compound & symmetry & case & method & remark & result \\
\hline
intermetallic Cu₂Al₃ & P3̄m1 & +1.6% axial strain in the [11̄00] direction & PBEsol & - & calculated band gap 0.0 eV \\
C₇H₄F₂Se & P2₁/m & at 1 gigapascals & r2SCAN+D3(BJ) & doubtful: the cell isn't fully relaxed & hole mass (harmonic mean over directions) 0.691 m_e \\
cesium scandium sulfide CsSc₅S₈ & C2/m & - & r²SCAN & doubtful & mean electron mass 0.93 electron masses \\
Ga₄NP₃ & P3m1 & at 3 gigapascals & r²SCAN & - & calculated band gap 0.0 eV \\
ordered Hf₀.₅Zr₀.₂₅Ti₀.₂₅N & Pmmm & - & PBEsol+DMFT & - & largest lasting moment of a d shell in the paramagnet 0.145 μB; largest instantaneous moment of a d shell 1.440 μB; mass enhancement of the quasiparticles 1.111 \\
thallium rhodium sulfide TlRhS₂ & R3m & - & HSE06 & - & calculated smallest direct gap 1.486 eV; hole mass (harmonic mean over directions) 0.806 m_e \\
intermetallic ErZrCo₂ & Fm3̄m & -3% (110) biaxial strain & PBEsol+DMFT & - & largest lasting moment of a d shell in the paramagnet 0.332 μB; largest instantaneous moment of a d shell 1.450 μB; mass enhancement of the quasiparticles 1.544 \\
Mn₂SiSe₄ & I4̄2m & - & DD-r2SCANH & - & net moment 0.0 μB per atom \\
ZrNb₂Si₃Ge₃ & C2 & - & SevenNet-l3i5 (machine-learned potential) & - & volume 16 Å³ per atom \\
In₂AlP₂As & P3m1 & (0001) in-plane biaxial strain of +1.6%, no out-of-plane cell relaxation & r2SCANh & - & calculated band gap 1.4 eV \\
palladium gold telluride Pd₂AuTe₆ & P3̄1m & - & PET-OMAD-S (machine-learned potential) & without LO-TO splitting & top optical phonon 176 cm⁻¹ \\
Ti2Al3Ru3 & R-3m & - & LDA & doubtful: it includes the strain energy of another functional's geometry & energy of formation -0.4 eV per atom \\
vanadium aluminum carbide V₅AlC₂ & Immm & - & PET-OMat-S (machine-learned potential) & without LO-TO splitting & top optical phonon 624 cm⁻¹ \\
yttrium scandium aluminum nitride YScAl₂N₄ & I4̄m2 & - & r2SCANh & - & onset of strong absorption (10 per μm) 3.509 eV; reflectance at 589 nm 21.01 %; refractive index at 589 nm 2.693; extinction coefficient at 589 nm 0.000; refractive index at 193 nm 2.588; extinction coefficient at 193 nm 1.063 \\
ordered Ta₀.₅Nb₀.₅I₃Br & C2 & - & r2SCAN+D3(BJ) & - & mean electron mass 1.54 electron masses \\
Y₂ScIrAl₃Sn₂ & Amm2 & keeping the Y₂ScIrGa₃Sn₂ lattice & PBEsol & - & density of states within about 0.2 eV of the Fermi level 0.275 states/eV per atom \\